Calculated properties

compound	symmetry	theory	mass per unit volume [g/cm^3]	E_hull (compound itself excluded from the hull) [meV atom⁻¹]	atomization energy per atom [eV/atom]
Cs4 F7 Li3	P321	r²SCAN	3.50	49	3.92